DFT results

HSE06 on r2SCAN geometries gives an O atom (bonded to 2 In, 1 Ga and 1 Zn at 1.92 to 2.36 Å) in underdense amorphous InGaZnO4 of density 4.75 g/cm³ (defect-free quenched configuration #3) (remark: such values missed their lab check; a learned potential made the glass) a quadrupole coupling C_Q of ¹⁷O of 3.64 MHz.